{"formula": "RaSbO₂At", "sg": "Cmcm", "xc": "r2SCAN shifted to the HSE06 gap + SOC", "photon energy at which the direct absorption coefficient reaches 1 μm⁻¹ [eV]": 3.08, "calculated absorption onset relative to the band gap [eV]": 0.37, "photon energy at which the direct absorption coefficient reaches 10 μm⁻¹ [eV]": 4.00, "absorption coefficient at 589 nm from direct transitions [per μm]": 0.00, "ideal solar conversion efficiency of a 0.5 micron thick PV cell without phonon-assisted absorption [%]": 3.3}